DFT (LDA) predicts that VMnSi2 in F-43m has a DOS within ~0.2 eV of E_F of 0.834 states/eV per atom, an average v_F of 2.890 10⁵ m/s, a spin polarization ratio near the Fermi energy of 20.18 % and a maximum atom-resolved spin moment of 0.677 μB.
rVV10 gives Li2TiI6 in R-3 a B_0 of 18 GPa.
BEEF-vdW gives CuO in P4_2/mmc (same cell size and shape as AgO) a DOS within ~0.2 eV of E_F of 0.676 states/eV per atom, an average v_F of 2.555 10⁵ m/s, a ħω_p (directional average) of 2.900 eV, a free-carrier plasma energy in the ab plane of 2.461 eV, a Drude ħω_p (c-axis component) of 3.620 eV and a direction-averaged ρλ of 16.61 10⁻¹⁶ Ω m².
vdW-DF-cx gives Ti2ZrNi in P4/mmm a mean atomic volume of 16.1 Å³ per atom.
mBJ gives RbPbSbCl6 in P312 a direction-averaged hole mass m_h (harmonic mean) of 5.385 mₑ.
HISS gives Sn2Si3 in Imm2 (remark: doubtful) a theoretical band gap E_g of 0.38 eV.
optB86b-vdW gives ordered Ag2Si0.5Ge0.5S3 in Cm (remark: doubtful: it includes the strain energy of another functional's geometry) a formation energy per atom of -0.34 eV per atom.
DFT-r2SCAN gives ordered In0.5Al0.5P in P3m1 (+3% biaxial strain in (0001), no Poisson relaxation) a ⟨d_NN⟩ of 2.454 Å, a shortest P–neighbor distance in the first coordination shell of 2.388 Å and a largest P–ligand distance in the first coordination shell of 2.592 Å.
TASK gives CaMg2Se3 in Immm a direction-averaged hole mass m_h (harmonic mean) of 0.520 mₑ.
DFT-r2SCAN gives VRh2Pt in Ama2 a DOS within ~0.2 eV of E_F of 0.739 states/eV per atom.
DFT-PBEsol gives Mg2ZrLi in P4/mmm a direction-averaged ρλ of 11.65 10⁻¹⁶ Ω m², a bulk resistivity × MFP, basal plane of 9.610 10⁻¹⁶ Ω m², a ρ_0λ along c of 20.26 10⁻¹⁶ Ω m², a Voigt-Reuss-Hill Poisson ratio ν_VRH of 0.267, a polycrystalline longitudinal sound velocity of 4.745 km/s and a S-wave velocity of the polycrystalline material of 2.675 km/s.
DFT-r2SCAN predicts that Al4NP3 in P-4m2 has a density of 2.567 g/cc, a ⟨d_NN⟩ of 2.215 Å, a lattice parameter along the a axis of 3.693 Å, a lattice parameter c of 10.19 Å and a mean bond length between the Al site and its 4 nearest neighbours of 2.253 Å.